First-principles data

[HSEsol] VPdS2 [P-6m2]: average DOS within approximately ±0.2 eV of the Fermi level = 0.343 states/eV per atom, average band velocity magnitude at E_F = 4.458 10⁵ m/s